DFT results

## FeCo3Pt2 in P2/m, monoclinic
PET-OMat-S (machine-learned potential) results
energy of formation: -0.07 eV per atom